Calculated properties

1. cubic nitrogen dioxide (Im-3): rev-vdW-DF2 C44 5.84 GPa, Hill-averaged Poisson ratio 0.223
2. Al1 Lu1 Te4 Zn1 (I-4): revPBE0 theoretical minimum vertical band gap 3.623 eV